{"compound": "amorphous SiO2 with 4.1 OH per nm²", "system": "C atom (in a molecule with no bond to the surface; bonded to 3 H and C; C-C 1.52 Å) of intact adsorbed (2,4-dimethylpentadienyl)(ethylcyclopentadienyl)ruthenium, coverage 0.69 per nm²", "method": "r²SCAN ΔSCF on r²SCAN+rVV10 geometries", "remark": "not checked against measurements; one small patch, and a learned potential made the glass; the surface is metastable, as it has a lower form", "core-level C 1s binding-energy shift (relative to C bonded to 3 H and C in gaseous Ru(EtCp)(dmpd), 1.52 Å from its heavy neighbour) [eV]": -0.40, "initial-state part of the C 1s shift (relative to C bonded to 3 H and C in gaseous Ru(EtCp)(dmpd), 1.52 Å from its heavy neighbour) [eV]": 0.29, "final-state (screening) part of the C 1s shift (relative to C bonded to 3 H and C in gaseous Ru(EtCp)(dmpd), 1.52 Å from its heavy neighbour) [eV]": -0.69}